Relaxed structures from a DFT study of the ligand transfer O* + Hacnac → O-H* + acnac* (acnac = 4-iminopent-2-en-2-olate), which hands acnac to a top Al atom (originally bonded to 3 O) on bare amorphous Al2O3

They can include metastable forms and reference structures, such as a clean host or a free molecule. Learned potentials proposed many of the starting structures, and made any amorphous part.

A slab (Al36C5H15NO58), relaxed in r2SCAN+rVV10 with the first 52 atoms held:
115
Lattice="10.3634 0 0 -0.0736 10.699 0 0 0 27.5" pbc="T T F"
H 0.559 4.656 6
H 9.607 0.713 6.199
H 5.632 10.403 6.731
O 0.467 5.129 6.829
O 9.748 10.666 6.761
H 9.216 6.821 7.071
O 5.081 10.394 7.52
H 5.85 3.325 7.611
H 1.074 0.032 7.696
O 8.667 6.339 7.703
O 9.895 2.857 7.856
O 7.309 9.059 7.923
O 7.394 1.112 8.008
O 5.21 2.731 8.013
O 2.407 3.369 8.13
Al 9.449 4.684 8.081
Al 1.776 5.05 8.104
O 2.843 6.349 8.106
Al 8.641 10.293 8.097
O 1.708 0.529 8.281
Al 1.059 2.227 8.485
Al 5.694 1.061 8.626
O 7.882 4.029 8.639
O 9.609 8.793 8.656
Al 8.473 2.212 8.85
Al 5.698 9.097 8.78
Al 8.071 7.672 8.858
O 3.776 9.044 9.201
Al 3.864 3.176 9.336
O 0.419 4.942 9.326
O 9.387 0.712 9.424
Al 3.141 7.388 9.432
O 4.031 1.361 9.509
O 6.329 7.542 9.528
Al 2.936 10.63 9.5
O 5.972 10.427 9.972
Al 6.879 4.149 10.114
O 0.801 2.328 10.245
O 5.134 4.168 10.174
Al 10.305 8.272 10.16
O 1.593 7.613 10.329
O 9.011 7.104 10.36
O 7.605 2.534 10.503
O 2.728 4.054 10.619
Al 0.226 0.58 10.739
O 4.096 6.629 10.674
Al 0.954 4.024 10.781
O 1.936 10.629 10.955
O 7.274 5.504 11.122
Al 5.875 6.843 11.183
O 9.971 9.604 11.252
Al 4.009 4.947 11.604
Al 5.886 10.109 11.684
Al 8.952 6.038 11.779
Al 8.093 1.831 11.995
O 10.148 4.615 12.004
Al 1.842 7.178 12.048
O 9.777 1.374 12.177
O 6.29 8.394 12.152
O 7.246 0.371 12.474
O 0.118 7.336 12.479
O 2.463 5.627 12.618
O 5.211 5.948 12.646
O 4.392 10.528 12.577
O 4.578 3.482 12.716
Al 2.519 10.368 12.654
O 2.566 8.532 12.914
Al 10.12 9.004 12.951
O 2.358 1.49 13.22
O 7.579 2.796 13.415
Al 0.602 1.385 13.512
O 8.521 5.842 13.498
O 0.791 10.329 13.531
Al 3.506 2.626 13.838
Al 6.926 8.336 13.825
O 8.554 9.062 13.768
Al 5.928 3.271 13.867
Al 9.892 4.662 13.898
Al 7.805 10.628 14.13
O 0.014 2.886 14.194
Al 4.851 0.02 14.354
Al 2.383 5.374 14.382
Al 5.127 6.057 14.365
O 4.998 1.794 14.534
O 6.295 9.859 14.601
Al 2.67 8.359 14.726
O 0.717 5.567 14.834
Al 8.738 2.634 14.857
O 2.952 3.854 14.874
O 6.079 4.657 14.941
O 3.521 6.696 14.89
O 6.441 7.091 14.876
O 3.497 9.845 15.077
O 8.685 0.973 15.178
Al 7.754 5.76 15.157
O 8.697 4.235 15.417
O 1.084 8.177 15.36
Al 0.112 6.874 15.939
O 8.789 6.801 16.114
H 1.467 3.777 16.837
H 5.715 7.561 17.272
H 3.638 9.026 17.418
O 1.024 6.505 17.493
H 2.142 8.15 17.477
N 3.132 8.197 17.693
C 1.329 4.17 17.852
C 1.828 5.575 17.866
C 3.781 7.092 18.038
H 0.263 4.15 18.079
C 3.153 5.855 18.209
C 5.258 7.221 18.207
H 1.888 3.533 18.536
H 3.777 5.027 18.511
H 5.712 6.275 18.488
H 5.491 7.966 18.971

A slab (Al36C5H15NO58), relaxed in r2SCAN+rVV10 with the first 52 atoms held:
115
Lattice="10.3634 0 0 -0.0736 10.699 0 0 0 27.5" pbc="T T F"
H 0.559 4.656 6
H 9.607 0.713 6.199
H 5.632 10.403 6.731
O 0.467 5.129 6.829
O 9.748 10.666 6.761
H 9.216 6.821 7.071
O 5.081 10.394 7.52
H 5.85 3.325 7.611
H 1.074 0.032 7.696
O 8.667 6.339 7.703
O 9.895 2.857 7.856
O 7.309 9.059 7.923
O 7.394 1.112 8.008
O 5.21 2.731 8.013
O 2.407 3.369 8.13
Al 9.449 4.684 8.081
Al 1.776 5.05 8.104
O 2.843 6.349 8.106
Al 8.641 10.293 8.097
O 1.708 0.529 8.281
Al 1.059 2.227 8.485
Al 5.694 1.061 8.626
O 7.882 4.029 8.639
O 9.609 8.793 8.656
Al 8.473 2.212 8.85
Al 5.698 9.097 8.78
Al 8.071 7.672 8.858
O 3.776 9.044 9.201
Al 3.864 3.176 9.336
O 0.419 4.942 9.326
O 9.387 0.712 9.424
Al 3.141 7.388 9.432
O 4.031 1.361 9.509
O 6.329 7.542 9.528
Al 2.936 10.63 9.5
O 5.972 10.427 9.972
Al 6.879 4.149 10.114
O 0.801 2.328 10.245
O 5.134 4.168 10.174
Al 10.305 8.272 10.16
O 1.593 7.613 10.329
O 9.011 7.104 10.36
O 7.605 2.534 10.503
O 2.728 4.054 10.619
Al 0.226 0.58 10.739
O 4.096 6.629 10.674
Al 0.954 4.024 10.781
O 1.936 10.629 10.955
O 7.274 5.504 11.122
Al 5.875 6.843 11.183
O 9.971 9.604 11.252
Al 4.009 4.947 11.604
Al 5.864 10.119 11.682
Al 8.931 6.044 11.784
O 10.172 4.664 11.923
Al 8.08 1.844 11.993
Al 1.84 7.162 12.034
O 9.765 1.425 12.159
O 6.263 8.404 12.179
O 7.264 0.358 12.43
O 0.088 7.257 12.469
O 5.201 5.958 12.644
O 4.382 10.576 12.581
O 4.529 3.48 12.718
O 2.447 5.621 12.666
Al 2.476 10.435 12.668
O 2.539 8.556 12.85
Al 10.2 8.939 13.026
O 2.232 1.543 13.29
O 7.508 2.778 13.429
O 0.779 10.352 13.502
Al 0.421 1.375 13.633
O 8.573 5.614 13.57
Al 10.132 4.759 13.714
Al 3.445 2.633 13.846
O 8.572 9.018 13.758
Al 5.862 3.275 13.893
Al 6.918 8.375 13.853
Al 7.901 10.628 14.032
O 10.318 3.062 14.17
Al 4.856 0.041 14.359
Al 5.138 6.117 14.36
Al 2.437 5.399 14.452
O 4.944 1.809 14.555
O 6.361 9.949 14.609
Al 2.622 8.401 14.652
O 9.057 1.002 14.825
Al 8.694 2.72 14.816
O 2.969 3.867 14.919
O 6 4.682 14.925
O 0.762 5.576 14.902
O 3.521 6.767 14.905
O 6.507 7.078 14.861
O 0.928 8.216 15.016
O 3.471 9.857 15.016
Al 7.735 5.614 15.227
O 8.302 3.984 15.856
Al 0.114 6.959 15.891
O 8.825 6.657 16.135
H 1.713 2.621 16.489
H 9.304 4.072 17.195
H 0.236 2.07 17.351
C 1.162 2.637 17.435
O 1.003 6.933 17.474
H 3.505 7.733 17.511
C 0.921 4.063 17.784
N 10.052 4.508 17.776
H 9.89 5.493 17.94
C 2.014 6.268 17.95
C 2.023 4.894 18.091
H 1.803 2.167 18.183
H 2.96 4.414 18.333
C 3.203 7.085 18.337
H 4.047 6.469 18.641
H 2.918 7.74 19.164
